Simulation summary

Within HSE06 on r2SCAN geometries, an O atom (bonded to 3 In; 2.72 Å from the defect) at an O vacancy holding two H (charge +2; as one H on metal and a hydroxyl; the missing O was bonded to 2 In and 1 Ga; nearest metals Ga at 1.9 Å, In at 2.0 Å, In at 2.3 Å, Ga at 3.3 Å and Zn at 3.6 Å) in InGaZnO4 quenched into the amorphous state at 3 K ps⁻¹ (remark: such values missed their lab check; a learned potential made the glass) is found to have a C_Q (e²qQ/h) of ¹⁷O of 3.61 MHz.